DFT results

Task: estimate the r2SCAN result for tetragonal Al3 Au2 Pb1 (space group P4/nmm, tetragonal).
Answer: bulk elastic modulus 88 GPa

Task: estimate the r2SCAN result for the hexagonal K1 O3 W1(101̄0) surface (space group P6₃/mmc, hexagonal) (alternative termination).
Answer: surface formation energy 0.76 J/m^2

Q: What does r2SCAN give for cubic As1 Br3 Sr3 (space group Pm3̄m, cubic)?
A: The V/N is 34.9 A^3/atom.

Q: What does r2SCAN give for tetragonal Ir3 Mn3 Pd2 (space group P4mm, tetragonal)?
A: The net spin moment is 0.00 Bohr magnetons per atom.